Computed values

| Compound | Symmetry | Theory | ΔEf [eV per atom] |
|---|---|---|---|
| Tc2NiKO8 | C2/m, monoclinic | r2SCAN+U | -1.67 |